First-principles data

DD-RSH-CAM predicts that S vacancy in Cu2AlBS4 (space group I-4) has an E(2+/0) - E_VBM of 1.04 eV, an E_CBM - E(2+/0) of 2.53 eV, an E(0/-) - E_VBM of 2.69 eV, an E_CBM - E(0/-) of 0.88 eV, an E(-/2-) - E_VBM of 3.39 eV and an E_CBM - E(-/2-) of 0.18 eV.